Computed values

rhombohedral K3Au3Sb2 (R-3m) by r2SCAN+rVV10 shifted to the HSE06 gap => long-wavelength refractive index 3.23, ion-clamped dielectric constant 10.4, 589 nm refractive index 4.48, Δn(λ → ∞) 0.027, double refraction for 589 nm light 0.497, direct absorption onset at α = 1 μm⁻¹ 1.43 eV
double perovskite lead manganese tungstate (Pnma) by r2SCAN+U shifted to the HSE06 gap => long-wavelength refractive index 2.36, ion-clamped dielectric constant 5.57, 589 nm refractive index 2.46, Δn(λ → ∞) 0.073, double refraction for 589 nm light 0.105, Abbe number V_d 17
trigonal Gd2H2I3Br (P3m1) by r2SCAN+rVV10 shifted to the HSE06 gap => long-wavelength refractive index 2.19, ion-clamped dielectric constant 4.78, 589 nm refractive index 2.26, Δn(λ → ∞) 0.030, double refraction for 589 nm light 0.038, Abbe number V_d 23
rhombohedral KNa2UBr6 (R3) by r2SCAN+U shifted to the HSE06 gap => long-wavelength refractive index 1.73, ion-clamped dielectric constant 2.99, 589 nm refractive index 1.77, Δn(λ → ∞) 0.002, double refraction for 589 nm light 0.002, Abbe number V_d 20
triclinic K2CaCr2O8·2H2O (P-1) by r2SCAN shifted to the HSE06 gap => long-wavelength refractive index 1.81, ion-clamped dielectric constant 3.28, 589 nm refractive index 1.86, Δn(λ → ∞) 0.047, double refraction for 589 nm light 0.049, Abbe number V_d 20
triclinic C20H40Cl2CoN8O6 (P-1) by r2SCAN+rVV10 shifted to the HSE06 gap => long-wavelength refractive index 1.57, ion-clamped dielectric constant 2.45, 589 nm refractive index 1.58, Δn(λ → ∞) 0.079, double refraction for 589 nm light 0.082, Abbe number V_d 66
orthorhombic Cs2AgCl2F2 (Cmce) by r2SCAN+rVV10 shifted to the HSE06 gap => long-wavelength refractive index 1.78, ion-clamped dielectric constant 3.17, 589 nm refractive index 1.89, Δn(λ → ∞) 0.126, double refraction for 589 nm light 0.120, direct absorption onset at α = 1 μm⁻¹ 2.87 eV
NaErWMoO8 (I-4) by r2SCAN shifted to the HSE06 gap => long-wavelength refractive index 2.06, ion-clamped dielectric constant 4.26, 589 nm refractive index 2.11, Δn(λ → ∞) 0.075, double refraction for 589 nm light 0.083, Abbe number V_d 30
orthorhombic VO(AsO4) (vanadyl arsenate) (Pna2_1) by r2SCAN shifted to the HSE06 gap => long-wavelength refractive index 2.14, ion-clamped dielectric constant 4.56, 589 nm refractive index 2.26, Δn(λ → ∞) 0.044, double refraction for 589 nm light 0.057, Abbe number V_d 11
hexagonal Eu4OBr6 (P6_3mc) by r2SCAN+rVV10 shifted to the HSE06 gap => long-wavelength refractive index 1.95, ion-clamped dielectric constant 3.80, 589 nm refractive index 2.01, Δn(λ → ∞) 0.020, double refraction for 589 nm light 0.027, Abbe number V_d 17
cubic La2AlRhO6 (Fm-3m) by r2SCAN shifted to the HSE06 gap => long-wavelength refractive index 2.20, ion-clamped dielectric constant 4.83, 589 nm refractive index 2.25, Abbe number V_d 32, direct absorption onset at α = 1 μm⁻¹ 4.37 eV, theoretical E_onset − E_g 1.12 eV
tetragonal RbSn (I4_1/acd) by r2SCAN shifted to the HSE06 gap => long-wavelength refractive index 3.09, ion-clamped dielectric constant 9.55, 589 nm refractive index 4.26, Δn(λ → ∞) 0.010, double refraction for 589 nm light 0.045, direct absorption onset at α = 1 μm⁻¹ 1.49 eV